DFT results

With DFT-r2SCAN, we obtain for Fe6 Mg1 Y12 in Im3̄ a spontaneous magnetization of 0.20 T and a spin polarisation P(EF) of 6 %.
With DFT-r2SCAN, we obtain for Al1 La2 Zn3 in Imm2 a spontaneous magnetization of 0.11 T and a spin polarisation P(EF) of 21 %.
Calculations on C₆H₁₄CuN₄O₁₂ in P1̄ with r2SCAN+rVV10 yield a spontaneous magnetization of 0.037 T.
With DFT-r2SCAN, we obtain for Eu1 K2 O8 P1 W1 in Ibca a spontaneous magnetization of 0.33 T.
Calculations on Bi1 Cu3 F12 Rb2 in R3̄m with DFT-r2SCAN yield a spontaneous magnetization of 0.17 T and a spin polarisation P(EF) of -100 %.
Calculations on In3NpCl7 in Cm with r2SCAN+rVV10 yield a spontaneous magnetization of 0.11 T.
Calculations on F6 H1 Ir1 K1 in P1 with DFT-r2SCAN yield a spontaneous magnetization of 0.091 T.
With DFT-r2SCAN, we obtain for MgRh8 in I4/mmm a spontaneous magnetization of 0.30 T and a spin polarisation P(EF) of -9 %.
Calculations on Co6 Nb1 Ti5 in Immm with DFT-r2SCAN yield a spontaneous magnetization of 0.47 T and a spin polarisation P(EF) of 71 %.
Calculations on Pt4 Rh5 in I4/mmm with DFT-r2SCAN yield a spontaneous magnetization of 0.29 T and a spin polarisation P(EF) of 29 %.
With DFT-r2SCAN, we obtain for Cr2 Li3 Mn1 S6 in C2/m a spontaneous magnetization of 0.60 T.
Calculations on Na2CdRh2O6 in C2/m with DFT-r2SCAN yield a spontaneous magnetization of 0.17 T and a spin polarisation P(EF) of -100 %.